Simulation summary

r2SCAN meta-GGA predicts that a rhombohedral Gd3ScO6(21-34) slab (No. 148) (GdO termination above GdO and O) has a surface energy γ of 1.3 J/m^2. r²SCAN+rVV10 gives a spinel Y2ZnSe4(111) slab (a half layer of Y termination above Zn) a surface relaxation Δz of the outer Y atoms (relative to the slab center, outward positive) of -0.28 Å.